First-principles data

| formula | symmetry | case | functional | remark | result | experiment |
|---|---|---|---|---|---|---|
| gaseous FeCp⁻ | - | quintet, anion of: (cyclopentadienyl)iron | B2GP-PLYP-D3(BJ)//ωB97X-D3(BJ) | the triplet is spin-contaminated, so the true gap may differ much | ΔE_elec(triplet − quintet) 0.34 eV | - |
| NH2/NH-terminated β-Si3N4(0001) (6.0 NH2 nm⁻², 6.0 NH nm⁻²) | - | band of the bend of NH bonded to two Si (the highest in wavenumber of 3 such; one mode per cell) at the reacting site after the step Mo(CO)6 → Mo(CO)5* + CO, cell area 1.5 nm² | r2SCAN+rVV10 | such values missed their lab check in r2SCAN+rVV10; the product may have lower forms | harmonic frequency ω 1190 1/cm; harmonic band position after H → D exchange 1013 1/cm | - |
| the gas-phase dissociative ionization e⁻ + CoCl2Br → CoCl2⁺ + Br + 2 e⁻ | - | - | B2GP-PLYP-D3(BJ)//ωB97X-D3(BJ) | not checked against measurements | thermochemical onset at 0 K 11.78 eV | - |
| amorphous-phase Ga2O3 | - | O atom (bonded to 3 Ga at 1.88 to 1.99 Å), quenched, defect-free, sample ID 4 | r2SCAN with semicore states | such values missed their lab check; a learned potential made the glass | ¹⁷O quadrupolar coupling constant C_Q -5.33 MHz | - |
| the aqueous half-reaction [MoOF4(OH)]⁻ + H⁺ + e⁻ ⇌ [MoOF4(H2O)]⁻ | - | - | ωB97M-V/SMD//B3LYP-D4 with no outer waters | this method missed its lab check; the method's mean absolute error on like measurements is 0.49 V | standard redox potential (vs. SHE) 0.99 V | - |
| F on O's site in amorphous In-Ga-Zn oxide (In:Ga:Zn = 1:1:4) | - | at an O site originally bonded to Ga at 1.85 Å, Ga at 1.85 Å, Zn at 1.92 Å | HSE06 | a learned potential made the glass; not checked against measurements; one site in one model; the ion has left its site, so it's more like an interstitial near a neutral vacancy; includes a lasting rearrangement of the glass | (+1/−1) defect level below the bottom of the conduction band -0.52 eV | - |
| Ca-doped ZnO (P63mc, 2.78% of Zn sites substituted, 1.2×10²¹ cm⁻³) | - | neutral dopants on a regular lattice, r2SCAN cell of the dopant-free crystal, SOC off | LAK on r2SCAN geometries | not checked against measurements | doped-to-undoped conduction band velocity ratio at the filling level for one electron per dopant, corrected for supercell band folding 1; unfolded conduction-band spectral weight at the Fermi level expected for one electron per dopant 97 %; Ca contribution to the conduction band at the energy reached by filling it with one electron per dopant 0.4 %; projected weight of the undoped conduction band on the atom to be replaced, at the level one electron per dopant would reach 1.2 % | - |
| low-density a-InGaZnO4 (ρ = 5.24 g/cm³) | - | O atom (bonded to 1 In, 1 Ga and 1 Zn; 2.07 Å from the defect) at an O vacancy holding two H (charge +2; as one H on metal and a hydroxyl; the missing O was bonded to 2 Ga and 2 Zn; nearest metals Ga at 1.8 Å, Ga at 1.9 Å, Zn at 2.6 Å, Zn at 3.4 Å and Zn at 3.6 Å) | LAK on r2SCAN geometries | such values missed their lab check; a learned potential made the glass; includes a lasting rearrangement of the glass | ¹⁷O quadrupolar coupling constant C_Q 3.04 MHz | - |
| a-SiOCN containing 11 at.% H (Si40O40N18C10H14 cell) | - | reaction Si-O + H2 → Si-H + H-O of one molecule with one Si-O bond, at one 1.66 Å bond picked for a low product, with the attacked Si bonded to 2 O, 1 N and 1 C, and the leaving O to 2 Si at an angle of 172° to the bond, before the molecule comes | r2SCAN+rVV10 | the glass is a bond-switching model | net Bader charge of the silicon atom under attack 3.09 e; net Bader charge on the departing O -1.64 e | - |
| hydroxylated monoclinic HfO2(-111) surface (2.3 terminal OH/nm², 2.3 bridging OH/nm²) | - | surface O atom (bonded to 2 H and Hf; donating an H bond to O; 0.4 Å above the adsorbate-free surface's top heavy atom) beside reacted EtCOOH (split into C3H5O2 (on Hf) and H (on O)), coverage = 0.76/nm2 | r2SCAN on r2SCAN+rVV10 geometries | other products may be lower | Bader effective charge of oxygen in the ground state -1.35 e; final-state Bader charge of O, including the core-hole charge -0.99 e | - |
| o-Hf0.5Zr0.5O2 (Pca2₁, polar) | - | (101) film, -2% biaxial strain, Hf16Zr16O64 SQS cell, single domain, axis 1 = long axis, axis 3 ∥ P (fluorite reference) | LDA | not checked against measurements | C11 455 GPa; C22 395 GPa; C33 386 GPa; C23 142 GPa; C13 150 GPa; C12 202 GPa | - |
| Pb | Fm-3m | (100) surface, unreconstructed | RPBE on rescaled PBEsol geometries | not checked against measurements | work function φ 3.6 eV | work function 4.01 eV ((100) face) |
| α-cristobalite SiO2(101) surface with 4.9 single silanol groups per nm² | - | Si atom (in a molecule with no bond to the surface; bonded to N and 3 C) of intact adsorbed SiMe3(NMe2), coverage = 0.61/nm2 | r2SCAN ΔSCF on r2SCAN+rVV10 geometries | its lab check passed, but had no case like this | silicon 2p3/2 ionisation energy referred to the adsorbate-free surface's vacuum level after calibration against a single measured line 106.12 eV; Si 2p3/2 core-level shift with respect to the substrate line -2.52 eV; initial-state component of the Si 2p3/2 binding energy shift with respect to the substrate line -2.06 eV; relaxation contribution to the Si 2p3/2 chemical shift with respect to the substrate peak -0.46 eV | - |
| P42/nmc tetragonal ZrO2 containing 12.5% yttrium and 6.25% tungsten on the metal sites | - | 0 GPa, Zr26Y4W2O64 quasirandom supercell, single configuration | r2SCAN | not checked against measurements; the tetragonal cell is distorted, and is tetragonal only on average | pseudocubic lattice parameter, shortest axis 5.116 Å; middle pseudocubic lattice parameter 5.141 Å; largest pseudocubic lattice parameter 5.260 Å | - |
| Ag_3 on TiN(111) whose next N layer is fully replaced by F | - | lowest-energy 3D or upright configuration | r2SCAN+rVV10 | an idealized termination | shortest Ag-Ag internuclear distance in the cluster 2.61 Å; d_min(F_surf) 2.41 Å; net Bader charge of the cluster 0.62 e; net spin magnetisation of the cluster by Hirshfeld partitioning 0.2 Bohr magnetons; E_adh, frozen free-cluster reference (positive = bound) 0.84 eV | - |
| SiCl3N(CH3)2 adsorbed on Si-terminated ZrSi2(021) (axes c < a < b) | - | - | detailed balance with unit sticking on rev-vdW-DF2 | this method missed its lab check on binding energies | log10 of the desorption rate constant in s⁻¹ at 200 °C 10.9; log10 of the desorption rate constant in s⁻¹ at 300 °C 12.0; log10 of the desorption rate constant in s⁻¹ at 400 °C 12.7 | - |